DFT results

r2SCAN meta-GGA gives a (010)-oriented surface of YPd3Au4 [Immm] (slab thickness = 10.3 Å) a density of states N(E) averaged over approximately EF ± 0.2 eV of 0.324 states/eV per atom.
N12 predicts that CuHfP2 [P4/nmm] has a density of states N(E) averaged over approximately EF ± 0.2 eV of 0.309 states/eV per atom.
HSE06 hybrid DFT gives Mg2Ir3Sb [P-3m1] a density of states N(E) averaged over approximately EF ± 0.2 eV of 0.252 states/eV per atom.
GGA-PBEsol gives a (110)-oriented surface of Ti3CuZn2 [P4/mmm] (slab thickness = 3.9 Å) a density of states N(E) averaged over approximately EF ± 0.2 eV of 1.980 states/eV per atom.
GGA-PBEsol gives a (10-11)-oriented surface of Ta6NbCo6 [R-3m] (slab thickness = 12.6 Å) a density of states N(E) averaged over approximately EF ± 0.2 eV of 1.209 states/eV per atom.
DFT-LDA gives CaLa4Te5 [I4/mmm] a density of states N(E) averaged over approximately EF ± 0.2 eV of 0.534 states/eV per atom.
r2SCAN+rVV10+SOC predicts that a (101)-oriented surface of Hf4GeSi [P4/mcc] (slab thickness = 10.2 Å) has a density of states N(E) averaged over approximately EF ± 0.2 eV of 0.556 states/eV per atom.
r2SCAN meta-GGA predicts that a (100)-oriented surface of Ca2Pd3 [P4/mbm] (slab thickness = 10.5 Å) has a density of states N(E) averaged over approximately EF ± 0.2 eV of 0.365 states/eV per atom.
BEEF-vdW predicts that the (11-20) surface of CoCu3In6 [P3m1] (8.9 Å film) (remark: doubtful) has a density of states N(E) averaged over approximately EF ± 0.2 eV of 0.409 states/eV per atom.
HISS predicts that a (001)-oriented surface of Fe4Pd4Ni [I4/mmm] (slab thickness = 3.6 Å) (remark: doubtful: the run may have ended in a false, metastable or unconverged electronic or spin state) has a density of states N(E) averaged over approximately EF ± 0.2 eV of 0.184 states/eV per atom and a spin polarization near the Fermi level of -7.99 %.
r2SCAN+rVV10 gives a (001)-oriented surface of oP10-chromium tetraboride (slab thickness = 8.5 Å) a density of states N(E) averaged over approximately EF ± 0.2 eV of 0.208 states/eV per atom, a spin polarization near the Fermi level of -24.89 % and a highest spin magnetic moment among all atomic sites of 1.087 Bohr magnetons.
HSE06 hybrid DFT gives orthorhombic nickel monosilicide [Pnma] a density of states N(E) averaged over approximately EF ± 0.2 eV of 0.180 states/eV per atom.
DFT-LDA gives Ti2VSi2Ge [Cmmm] a density of states N(E) averaged over approximately EF ± 0.2 eV of 0.623 states/eV per atom.
HSE06 hybrid DFT gives a (100)-oriented film of Pt4Ni5 (≈8-Å-thick layer, film plane {110} in the underlying cubic frame, outermost Ni exchanged for Cu) (remark: doubtful: the cells may be in different spin or electronic states, so their differences needn't come from the stated change) a density of states N(E) averaged over approximately EF ± 0.2 eV of 0.255 states/eV per atom, a spin polarization near the Fermi level of 11.82 % and a highest spin magnetic moment among all atomic sites of 1.324 Bohr magnetons.
GGA-PBEsol gives RhCu [I4_1/amd] a density of states N(E) averaged over approximately EF ± 0.2 eV of 1.346 states/eV per atom, a Fermi-surface average of vF of 2.262 10⁵ m/s, an arithmetic mean of the Voigt and Reuss shear moduli of 81.49 GPa, a Young's modulus (Voigt–Reuss–Hill average) of 218.3 GPa, an elastic constant C11 of 283.7 GPa and an elastic constant C12 of 199.3 GPa.
HSE06 hybrid DFT gives the (100) surface of Ta4MoVC6 [C2/m] (9.3 Å film) (remark: doubtful) a density of states N(E) averaged over approximately EF ± 0.2 eV of 0.223 states/eV per atom.
r2SCAN meta-GGA gives a (100)-oriented surface of V2Co2Au [P4/mbm] (slab thickness = 10.2 Å) a density of states N(E) averaged over approximately EF ± 0.2 eV of 1.272 states/eV per atom.
HSE06 hybrid DFT predicts that Ti3Nb2C2N3 [I4/mmm] has a density of states N(E) averaged over approximately EF ± 0.2 eV of 0.322 states/eV per atom.
HISS predicts that the (100) surface of Zr6MoRh [I4/mmm] (11.6 Å film) has a density of states N(E) averaged over approximately EF ± 0.2 eV of 0.849 states/eV per atom.
HSE06 hybrid DFT predicts that a (11-20)-oriented surface of Ti4AlC2S [P-6m2] (slab thickness = 6.2 Å) has a density of states N(E) averaged over approximately EF ± 0.2 eV of 0.309 states/eV per atom.
r2SCAN meta-GGA gives a (100)-oriented surface of TiPdNiAu [I-4m2] (slab thickness = 5.8 Å) a density of states N(E) averaged over approximately EF ± 0.2 eV of 0.885 states/eV per atom.
r2SCAN meta-GGA gives a (100)-oriented surface of Au5Cu4Ga2 [C2/m] (slab thickness = 8.6 Å) a density of states N(E) averaged over approximately EF ± 0.2 eV of 0.290 states/eV per atom.
r2SCAN+SOC gives a (101)-oriented surface of La3Ti2N6 [I4/mmm] (slab thickness = 11.6 Å) a density of states N(E) averaged over approximately EF ± 0.2 eV of 0.357 states/eV per atom.
HSEsol gives MgScS2 [R-3m] a density of states N(E) averaged over approximately EF ± 0.2 eV of 0.336 states/eV per atom and a Fermi-surface average of vF of 5.769 10⁵ m/s.